First-principles data

r2SCAN gives Al₅Re₃Sm₄ [P2₁/m] (non-spin-polarized) (remark: 4f levels left out) a theoretical band gap Eg of 0.00 eV.

G0W0 with spin-orbit coupling predicts that ZnMgO₂ [R3̄m] has a theoretical band gap Eg of 5.28 eV. Experimentally, Mg0.5Zn0.5O (alloy) has a band gap of 4.5 eV (film, metastable solid solution).

HSE06 predicts that Hf₄Au₃Na₅O₁₂ [C2/m] has a theoretical band gap Eg of 3.35 eV.

HSE06 predicts that Mg2ZnBeTe4 [I-4] has a theoretical band gap Eg of 3.06 eV.